Calculations on the (001) facet of LaRuSn (C2/m) (5.0 Å film) with HSE06 (remark: doubtful: it includes the strain energy of another functional's geometry) yield a surface energy of 0.68 J/m2.